Calculated properties

When an extra C atom in amorphous W4N (mean over cells, at the highest saddle of the easiest endless path) is calculated with DFT (r2SCAN) (remark: a learned potential made the glass), the closest host-atom distance from C is 1.96 Å and the Nc of C is 5.